First-principles data

Q: What does GGA-PBEsol give for the (001) surface of bcc Fe (Im-3m) (8.4 Å film)?
A: The average DOS within approximately ±0.2 eV of the Fermi level is 1.385 states/eV per atom, the spin polarisation near the Fermi level is -27.09 % and the maximum local spin moment is 2.880 μB.

Task: estimate the GGA-PBEsol result for the (110) surface plane of PtSn4 (Ccce, orthorhombic) (5.6 Å thin film).
Answer: average DOS within approximately ±0.2 eV of the Fermi level 0.420 states/eV per atom

Task: estimate the GGA-PBE result for In2Al5 (C2/m, monoclinic).
Answer: average DOS within approximately ±0.2 eV of the Fermi level 0.394 states/eV per atom

Task: estimate the GGA-PBE result for the (10-10) surface plane of NiAs-type SnCu (7.1 Å thin film).
Answer: average DOS within approximately ±0.2 eV of the Fermi level 0.487 states/eV per atom

Task: estimate the GGA-PBEsol result for NiFe (R-3m, rhombohedral).
Answer: average DOS within approximately ±0.2 eV of the Fermi level 0.847 states/eV per atom, ⟨v_F⟩ 3.674 10⁵ m/s, spin polarisation near the Fermi level -52.13 % and maximum local spin moment 2.483 μB
In experiments on Fe0.5Ni0.5 (alloy, Fm-3m), the ordered moment is 2.6 μB (for Fe, neutron diffraction and magnetometry).

Q: What does LDA give for the (010) surface plane of WTiO4 (Cmmm, orthorhombic) (10.4 Å thin film)?
A: The average DOS within approximately ±0.2 eV of the Fermi level is 0.713 states/eV per atom.

Q: What does GGA-PBEsol give for the (101) surface plane of FeO (P42/mmc, tetragonal) (9.7 Å thin film) (remark: not the ground state)?
A: The average DOS within approximately ±0.2 eV of the Fermi level is 0.768 states/eV per atom, the spin polarisation near the Fermi level is -79.20 % and the maximum local spin moment is 3.113 μB.

Q: What does r²SCAN give for a (110) film of TaTiRu2 (about 9 Å thick, with Ni for the outermost Ru)?
A: The average DOS within approximately ±0.2 eV of the Fermi level is 0.995 states/eV per atom.

Task: estimate the WC result for the (110) surface plane of bcc Nb (14.0 Å thin film).
Answer: average DOS within approximately ±0.2 eV of the Fermi level 1.418 states/eV per atom

Q: What does GGA-PBEsol give for a (10-10) surface slab of Ta2C (approximately 8 Å thick, with W on the outermost Ta sites)?
A: The average DOS within approximately ±0.2 eV of the Fermi level is 0.640 states/eV per atom.

Q: What does GGA-PBEsol give for the (001) surface plane of B1 ZrN (11.4 Å thin film)?
A: The average DOS within approximately ±0.2 eV of the Fermi level is 0.344 states/eV per atom.

Task: estimate the GGA-PBE result for ordered Ta0.5Nb0.5C (P-6m2, hexagonal).
Answer: average DOS within approximately ±0.2 eV of the Fermi level 0.409 states/eV per atom and ⟨v_F⟩ 6.457 10⁵ m/s